Simulation summary

Task: estimate the r2SCAN result for double perovskite Ca3O6Os.
Answer: enthalpy of formation -2.51 eV atom⁻¹

Task: estimate the r2SCAN result for LiMnCrSe2 (P-4m2).
Answer: enthalpy of formation -0.87 eV atom⁻¹